Simulation summary

formula, space group, case, theory, remark, γ_surf [J/m2]
In5NP2Sb2 (11-20), R3m, 6.3 Å thin film, r²SCAN+SOC, doubtful: it includes the strain energy of another functional's geometry, 0.43